formula; symmetry; theory; hole effective mass in the ab plane [m₀]; mh* along c [m₀]
trigonal PaTlTeO6; P-31c; DFT (r2SCAN); 1.3; 0.60